Computed values

crystal  system  method  remark  result
amorphous SiO2 with 4.1 OH per nm²  reaction (O)2Zr(C5H5)(NMe2)* + H2O → (O)2Zr(C5H5)(OH)* + HNMe2 (co-reactant's ligand exchange; following O-H* + ZrCp(NMe2)3 → O-Zr(C5H5)(NMe2)2* + HNMe2 and then O-H* + O-Zr(C5H5)(NMe2)2* → (O)2Zr(C5H5)(NMe2)* + HNMe2; the grafted Zr is bonded to two O of the surface), 1.45 nm² cell  transition-state theory on HSE06-D3(BJ)//r2SCAN+rVV10 with a ωB97M-V cluster correction  r2SCAN+rVV10 missed its lab check on barriers; a higher saddle may lie on the way; one patch of a glass that a learned potential made; the reference surface relaxed to a lower form  log10(r/s⁻¹) per free site from the gas at 1 Torr and 100 °C 2.4; log10(r/s⁻¹) per free site from the gas at 1 Torr and 200 °C 2.3; log10(r/s⁻¹) per free site from the gas at 1 Torr and 300 °C 2.2; log10(r/s⁻¹) per free site from the gas at 1 Torr and 400 °C 2.2; log10 of the rate constant (s⁻¹) for reaction from the adsorbed state at 100 °C 3.7; log10 of the rate constant (s⁻¹) for reaction from the adsorbed state at 200 °C 5.2
Si(100)-(2×1), with one H on each dimer atom  etch step (*Si)2(*SiH)Si• + Cl2(g) → (*Si)2(*SiH)SiCl + Cl(g) (the dangling bond taking Cl from Cl2), 1.18 nm² cell  transition-state theory on rev-vdW-DF2//r2SCAN+rVV10  r2SCAN+rVV10 missed its lab check on barriers; semilocal DFT tends to lower or remove radicals' barriers; without the halogen atom's spin-orbit coupling  log10(r/s⁻¹) for barrier crossing per vacant site from the gas at 1 Torr and 600 °C 4.4